DFT results

Task: estimate the r²SCAN+rVV10 result for La₄Mg₂P₃S₂ (P3̄m1).
Answer: ΔEf -1.77 eV atom⁻¹

Q: What does r²SCAN+U give for Bi₃Cr₃Fe₂O₁₆Pb₄ (P3m1)?
A: The theoretical direct band gap is 1.33 eV and the theoretical band gap in the presence of spin-orbit coupling is 0.98 eV.